Compound & Space group & Case & Method & Result \\
\hline
rhombohedral InAl6Sb7 & No. 160 & substitutional mercury on the indium site, on 1 of 4 sublattice sites & DFT (LDA) & computed electronic gap between occupied and empty levels 0.000 eV \\
tetragonal RuRh2Pt & No. 119 & neutral platinum on the ruthenium site, pure-element reservoirs, 32-atom supercell & DFT-PBEsol & E_f -0.22 eV \\
orthorhombic SrZn3 & No. 59 & substitutional magnesium on the zinc site (site 1 of 2), 4.17% Mg substitution & MS-B86bl & D(E) averaged from about 0.4 eV below to about 0.4 eV above EF 0.460 states/eV per atom \\
BaTlSb & P63mc & (10-10) surface, 8.4 Å film & HISS & conduction band minimum below the vacuum level 2.75 eV \\